Computed values

| Compound | System | Theory | Minimum Sn–S distance between central atom and ligand [angstrom] | max. central atom-ligand distance d(Sn-S) [angstrom] | Minimum S-Sn-S angle [deg] | Maximum S-Sn-S angle [deg] |
|---|---|---|---|---|---|---|
| gaseous Sn(SMe)4⁺ | doublet, cation of: tetrakis(methanethiolato)tin | ωB97X-D3(BJ) | 2.327 | 2.433 | 73 | 120 |